1. a 3-layer stack of H-MoTe2 in AbA BcB AbA stacking, sites lettered from the bottom, anions in capitals: HSE06 on r2SCAN+rVV10 geometries (remark: not checked against measurements) valence band maximum relative to the vacuum above (at Γ) -5.146 eV, share of the valence band maximum on layer 1 from the bottom 20 %, share of the valence band maximum on layer 2 from the bottom 61 %, share of the valence band maximum on layer 3 from the bottom 20 %, conduction band minimum relative to the vacuum above (at 0.60 of the way from Γ to K) -3.719 eV, share of the conduction band minimum on layer 1 from the bottom 29 %